{"compound": "gas-phase EI fragmentation ZnHBr + e⁻ → [ZnBr]⁺ + H + 2e⁻", "method": "B2GP-PLYP-D3(BJ)//ωB97X-D3(BJ)", "remark": "not checked against measurements", "thermodynamic threshold energy at 0 K [eV]": 11.89}
{"compound": "MoBr* dissociation into Mo* and Br* on O-precovered, Si-terminated tetragonal MoSi₂(112) (12.1 O/nm²)", "system": "periodic surface cell of 1.24 square nanometres", "method": "optB88-vdW//rev-vdW-DF2", "remark": "the same calculation in rev-vdW-DF2 missed its lab check on clean surfaces' barriers; the layer has a lower arrangement that the search missed; the surface itself rearranges; the layer rearranges into a higher form than its reference, and a lower one may exist; may include a further rebuilding of the surface", "ETS(covered) − ETS(clean), both relative to the gas phase [eV]": 1.08}
{"compound": "β-gallia", "space_group": "C2/m, no. 12", "system": "Mg dopant on a Ga site (Mg_{Ga}), Ga site with O coordination number 6 and average bond distance 2.00 Å, supercell moment 1 μB for charge 0, 0 μB for charge -1", "method": "HISS", "remark": "this level is far from its measurements; such barriers missed their lab check, and real ones can be far lower", "classical e⁻ capture barrier (CCD curve crossing, q_initial = 0) [eV]": 0.97, "Eb (Marcus), electron capture, q = 0 [eV]": 1.08}
{"compound": "bare RuAl(110)", "system": "surface Ru atom (bonded to 6 Al and 4 Ru, and to C of the adsorbate; 0.1 Å above the adsorbate-free surface's top heavy atom; one of 2 alike) beside intact adsorbed thiophene, coverage 1.00 per nm²", "method": "r2SCAN+rVV10", "remark": "at best metastable, as a reacted form is lower", "minimum bond distance r_min(Ru–Al) [Å]": 2.55, "d_max(Ru–Al) [Å]": 2.64, "length of the shortest ruthenium–ruthenium bond [Å]": 2.93, "longest Ru–Ru bond [Å]": 3.08, "ruthenium–carbon bond distance to the adsorbate [Å]": 2.15}
{"compound": "bare Cu(111)", "system": "reaction Ru(EtCp)2 → Ru(EtCp)* + EtCp* (Ru(EtCp)2 = bis(ethylcyclopentadienyl)ruthenium) at a full inhibitor layer of 3-hexyne (bound by hexyne → C6H9* + ½ H2; 2.7 per nm²), 1.48 nm² cell, gas at 10 Pa", "method": "transition-state theory on rev-vdW-DF2//r2SCAN+rVV10", "remark": "not checked against measurements; a surface atom is drawn up, over an unknown barrier; from a constrained structure, not a true saddle; with estimated vibrations", "decadic logarithm of the rate coefficient in s⁻¹ for reaction out of the adsorbed state at 250 °C": -20.4}
{"compound": "a-InGaZnO (In:Ga:Zn = 4:2:3)", "system": "In atom (with a share of the trapped electrons; neighbours O at 2.16, 2.22 and 2.26 Å; H at 2.28 Å; nearest metal In at 2.80 Å; 1.71 Å from the defect) at an O vacancy holding one H (charge -1; as H on metal; the missing O was bonded to 2 In and 1 Zn; nearest metals In at 1.7 Å, In at 2.1 Å, Zn at 2.1 Å, In at 3.4 Å and In at 3.5 Å)", "method": "DFT (r2SCAN)", "remark": "a learned potential made the glass; metals trap two of the electrons, and in HSE06 such forms are almost never as stable as charge +1", "s-electron gain inside the atomic sphere vs. the same atom with no defect": 0.17}
{"compound": "amorphous Al₂O₃ bearing 7.2 OH groups per square nanometer", "system": "C atom (bonded to 2 H, N and C) of intact adsorbed BuNH2, at a coverage of 0.90/nm²", "method": "PBEsol ΔSCF on r2SCAN+rVV10 geometries", "remark": "not checked against measurements; one small patch, and a learned potential made the glass; the surface is metastable, as it has a lower form", "core-level C 1s binding-energy shift (relative to C bonded to 2 H, N and C in gaseous BuNH2) [eV]": 0.34}
{"compound": "amorphous oxide of In and Ga in the atomic ratio 3:1", "system": "In atom (bonded to 6 O; 3.90 Å from the defect) at interstitial H (charge -1; as H on metal; nearest metals Ga at 1.5 Å, Ga at 3.0 Å, In at 3.0 Å, Ga at 3.1 Å and Ga at 3.2 Å)", "method": "DFT (r2SCAN)", "remark": "such values missed their lab check, which had only other elements; a learned potential made the glass; usually not the lowest form at this charge", "nuclear quadrupole interaction constant C_Q(¹¹⁵In) [MHz]": 124, "EFG tensor asymmetry": 0.83}